* InSnCu₂ [P-6m2, hexagonal], periodic 3/3 multilayer: PET-OMAD-S (machine-learned potential) volume 18.2 Å³/atom
* Sc₃Pt₂ [P-3m1, trigonal]: HSE volume 20.3 Å³/atom